{"compound": "(C_O + H) near the a-SiO2/a-InGaZnO4 interface (model 2)", "system": "at a depth of 3.7 Å in amorphous InGaZnO4 from interface 1", "method": "DFT (r2SCAN)", "remark": "one site in one model; the passivant doesn't stay bonded at the defect; its depth differs with its charge; this method missed its lab check", "O-H bond length, charge state +7 [angstrom]": 0.977, "harmonic O–H stretching wavenumber in charge state +7 [cm^-1]": 3502, "anharmonic O–H stretching frequency, charge state +7 [cm^-1]": 3256, "harmonic O–deuterium stretch wavenumber, q = +7 [cm^-1]": 2550, "anharmonic ν(O-D), q = +7 [cm^-1]": 2419}